Crystal & System & Method & Shortest bond from adsorbate Ir to surface Ir [Å] & Shortest bond from adsorbate C to surface Ir [Å] & Longest Ir-C bond length within the adsorbate [Å] & Longest C-C bond length within the adsorbate [Å] \\
\hline
Ir(cyclo[CCHCHCHCH])(cod) adsorbed on Ir(111) & cod: 1,5-cyclooctadiene & rev-vdW-DF2 & 2.55 & 2.12 & 2.24 & 1.54 \\